Formula, Space group, System, Method, Remark, Result
Al-terminated θ-CuAl₂(001) surface with one Al atom at 2.3 Å depth replaced by Sn, -, -, rev-vdW-DF2, -, height h of Sn above the top atoms of the bare surface -2.23 Å; Sn displacement from the ideal lattice site 0.11 Å; d_min(Sn–Cu) 2.66 Å; d_min(Sn–Al) 2.77 Å; atoms-in-molecules (AIM) charge of tin -0.36 e; maximal displacement magnitude among host atoms 0.23 Å
tetragonal rutile SnO₂, -, "As-on-Sn substitution, charge +1, atom: O with 1 As at 1.88 Å and 2 Sn at 2.13 to 2.15 Å, 1.9 Å from the defect", r2SCAN ΔSCF, such values missed their lab check, "O 1s BE shift vs. pristine crystal 0.72 eV; initial-state component of the oxygen 1s XPS chemical shift, referenced to the defect-free host 0.86 eV; final-state relaxation contribution to the O 1s BE shift from the perfect-lattice value -0.14 eV"
low-density amorphous structure of InGaZnO₄ at 5.24 grams per cubic centimetre, -, "Ga atom (neighbours O at 1.84, 1.85 and 1.94 Å; H at 1.58 Å; nearest metal Ga at 3.02 Å; 1.58 Å from the defect) at an O vacancy holding one H (charge -1; as H on metal; the missing O was bonded to 2 Ga and 1 Zn; nearest metals Ga at 1.8 Å, Zn at 2.0 Å, Ga at 2.8 Å, Zn at 3.1 Å and Zn at 3.6 Å)", HSE06 ΔSCF on r2SCAN geometries, "not checked against measurements; a learned potential made the glass; it may ionize in a larger cell; metals trap two of the electrons, and in HSE06 such forms are almost never as stable as charge +1; without the cell's charged background, about 0.2 eV higher per unit of positive charge", gallium 2p core-level binding energy minus its mean value in the film without defects 0.25 eV
diamond-structure Si (Fd-3m) in which Bi replaces 1.56% of the atoms (N_Bi = 7.7×10²⁰ cm⁻³), -, "periodic array of neutral dopants, at the undoped r2SCAN lattice, no spin-orbit coupling", LAK on r2SCAN geometries, the same calculation in HSE06 missed its lab check, rigid-band conductivity effective mass of the pure host at the same free-electron density 0.375 m₀; unscreened plasma energy of the undoped host in the rigid-band approximation at the same electron concentration 1.69 eV
SiBrCl₃ surface species on a Mo₅Si₃(110) slab with silicon termination, -, -, r2SCAN+rVV10//rev-vdW-DF2, the same calculation in rev-vdW-DF2 missed its lab check on binding energies, harmonic free energy of adsorption at 10 Pa and 200 °C 0.79 eV; harmonic free energy of adsorption at 10 Pa and 300 °C 1.04 eV; harmonic free energy of adsorption at 10 Pa and 400 °C 1.28 eV
"MoSe₂ (3 layers, stacking AbA/CaC/AbA)", -, "sites lettered from the bottom, anions in capitals", DFT-LDA, not checked against measurements, in-plane lattice parameter a constrained to the monolayer value 3.244 Å; potential step (top vacuum minus bottom vacuum) 0.0 mV; out-of-plane 2D polarization (positive upward) 0.000 pC/m
HfZrO₄, "P2₁, #4", "Ta-on-Hf substitution, an ordered alloy", r²SCAN, -, "net atomic charge of Ta from Bader analysis, defect charge state +1 3.05 e; net atomic charge of Ta from Bader analysis, defect charge state 0 2.69 e; net atomic charge of Ta from Bader analysis, defect charge state -1 2.35 e; net atomic charge of Ta from Bader analysis, defect charge state -2 1.98 e; net atomic charge of Ta from Bader analysis, defect charge state -3 1.85 e"
TiC, "Fm-3m, #225", interstitial Zn, RPBE on r2SCAN geometries, not checked against measurements; it pushes an atom of C off its site, impurity formation energy of Zn with μ_Zn = E_bulk(Zn) 5.64 eV
C on O's site near the interface of amorphous SiO₂ on amorphous InGaZnO₄ (model 2), -, 4.0 Å into the amorphous InGaZnO4 from interface 1, HISS, one site in one model; a metastable level in HSE06; the glass itself may hold the carrier; includes a wider rearrangement of the stack; the same calculation in HSE06 missed its lab check, "trap energy E_T − E_V for the +2/+1 transition, with respect to the a-InGaZnO₄ valence band 2.94 eV; trap energy E_T − E_V for the +1/0 transition, with respect to the a-InGaZnO₄ valence band 2.96 eV; trap energy E_T − E_V for the 0/-1 transition, with respect to the a-InGaZnO₄ valence band 3.02 eV"
"elementary step *SiFI₂ → *SiI₂ + *F on the Si/Ti-terminated (131) facet of TiSi₂ (C54 structure, a < b < c)", -, -, harmonic transition-state theory on r2SCAN+rVV10//rev-vdW-DF2, "the same calculation in rev-vdW-DF2 missed its lab check on barriers; the barrier may be far too high, as the path may not begin at the reactant's lowest pose; further bonds break past the saddle", "log10 of the rate constant of the forward reaction in s⁻¹ at 200 °C 6.6; log10 of the rate constant of the forward reaction in s⁻¹ at 300 °C 7.6; log10 of the rate constant of the forward reaction in s⁻¹ at 400 °C 8.4; log10(k_rev/s⁻¹) at 300 °C, per site at unit coverages 7.1"
MgAl₂O₄ spinel, -, Cr-on-Al substitution, r2SCAN with HSE06 band edges, such peaks were too low in GaN; this method missed its lab check on levels, luminescence band maximum for radiative capture of an electron by the defect with charge +1 4.28 eV
single Mo adatom on clean TiN(100), -, -, r2SCAN+rVV10, functionals disagree on its spin, "d_TS(ad–N), shortest, lowest-barrier hop 2.04 Å; adatom height at the transition state of the easiest hop, relative to the clean surface's outermost atom 1.66 Å; Bader charge at the saddle point of the lowest-barrier hop 0.18 e; magnitude of the adatom's Hirshfeld spin moment at the transition state of the lowest-barrier hop 1.80 Bohr magnetons"
the aqueous cleavage of the Si-Si bond of SiHF2-SiH3 (a cluster model of silicon) by F⁻, -, "3 further explicit waters, etchant at 1 mol/L, an alternative to the lowest path found, associative path", r2SCAN-D4/SMD//B3LYP-D4, this method missed its lab check, maximum Gibbs energy rise from the reactants or any minimum to a later transition state at 25 °C 69.1 kJ mol⁻¹
the reaction CHC(O)CF(O)O* → CHC(O)CFO* + O* on Cu(111), -, -, harmonic transition-state theory on rev-vdW-DF2, this method missed its lab check on barriers, "log10 of the rate constant of the forward reaction in s⁻¹ at 200 °C 10.0; log10 of the rate constant of the forward reaction in s⁻¹ at 300 °C 10.6; log10 of the rate constant of the forward reaction in s⁻¹ at 400 °C 10.9; log10(k_rev/s⁻¹) at 300 °C, per site at unit coverages 5.2"
H/4H-SiC(0001) at a coverage of one H on every surface Si site, -, "etch step (*C)3SiH + OH(g) → (*C)3Si• + H2O(g) (OH• taking H), 0.98 nm² cell", RPBE//r2SCAN+rVV10, r2SCAN+rVV10 missed its lab check on barriers; a lower path may exist; no saddle was found; on the hexagonally stacked one of this polytype's two terraces; semilocal DFT tends to lower or remove radicals' barriers, "max(E_later − E_earlier) over all pairs of states on the reaction pathway, desorption included 0.00 eV"
"amorphous multicomponent oxide with In, Ga and Zn cations in a mole ratio of 1:1:4", -, "O atom (bonded to 4 Zn; 3.93 Å from the defect) at an O vacancy holding two H (charge +2; as one H on metal and a hydroxyl; the missing O was bonded to 1 In and 3 Zn; nearest metals Zn at 1.9 Å, Zn at 2.0 Å, Zn at 2.4 Å, In at 2.6 Å and Ga at 3.1 Å)", r²SCAN, "not checked against measurements; a learned potential made the glass; without the cell's charged background, about 0.2 eV higher per unit of positive charge; with the core hole its sign may differ", "initial-state O 1s binding energy relative to the average for oxygen in the defect-free film -0.11 eV; O 1s BE shift (initial state only, same atom, defective minus pristine) 0.45 eV"
gas-phase reaction Al(CH3)3 + Si(OOH)(OSiH3)3 → Al(OOSi(OSiH3)3)(CH3)2 + CH4, -, second reactant: a molecular model of a hydroperoxide; surface modeled: silica, PBE0-D3(BJ)//ωB97X-D3(BJ), "not checked against measurements; another of the model's groups binds in the highest saddle, which may lie too low", H(TS) − H(separated reactants) at 298 K on the singlet (S = 0) surface -51.9 kJ mol⁻¹
clean (111) facet of Ir, -, "MoO2Cl2 adsorbed, 1.02 nm² cell, gas at 10 Pa", transition-state theory on rev-vdW-DF2//r2SCAN+rVV10, this method missed its lab check on desorption; the adsorbed molecule has a nearly broken bond, "log10(equilibrium coverage) of the molecularly adsorbed species at 250 °C, as a fraction of sites and with reactions neglected 0.0"
clean α-Al₂O₃(0001), -, "I atom (in I3Si; bonded to Si, and to Al of the surface; one of 2 alike) of reacted SiI4 (split into I3Si (on Al and O) and I (on Al)), coverage 0.73 per nm²", PBEsol ΔSCF on r2SCAN+rVV10 geometries, not checked against measurements; other products may be lower, ΔE_B(I 3d5/2) relative to Si-bonded I in SiI₄ gas -0.57 eV
gas-phase reaction Ca(triaz)2 → Ca(triaz) + triaz, -, "triaz: 1,3-diisopropyltriazenido", r2SCAN-D4//PBE0-D3(BJ), not checked against measurements, bond strength as the dissociation enthalpy at T = 298 K 393.8 kJ mol⁻¹
8-cation-layer rutile (P42/mnm) TiO₂(100) slab in vacuum, -, bare, r2SCAN+rVV10, not checked against measurements, "avg. bond length (cation layer no. 1 from the surface, top/bottom avg.) 1.882 Å; avg. bond length (cation layer no. 2 from the surface, top/bottom avg.) 1.938 Å; avg. bond length (cation layer no. 3 from the surface, top/bottom avg.) 1.950 Å; avg. bond length (cation layer no. 4 from the surface, top/bottom avg.) 1.951 Å"
an adatom of Li on free-standing monolayer 2H-MoS2, -, -, r2SCAN+rVV10, -, preferred charge state when the Fermi level lies at the middle of the band gap 1 e
"iron-doped ZrO₂ in the polar Pca2_1 phase, Fe on 18.8% of cation sites with compensating V_O on 4.69% of O sites", -, "stress-free, one quasi-random Zr26Fe6O61 cell", GGA-PBEsol, not checked against measurements, a-axis length 5.235 Å; b-axis lattice constant 5.018 Å; c 5.060 Å
SrNi₃Ge₂, "P6₃/mmc, #194", "(10-10) top surface, current along [-12-10], single crystal with fully diffuse surfaces", r2SCAN + a Boltzmann size-effect model, not checked against measurements; its bulk resistivity comes from a calculation that missed its lab check, square-wire resistivity at 295 K and 5 nm linewidth 21.7 micro-ohm cm; square-wire resistivity at 295 K and 10 nm linewidth 15.0 micro-ohm cm; square-wire resistivity at 295 K and 20 nm linewidth 11.5 micro-ohm cm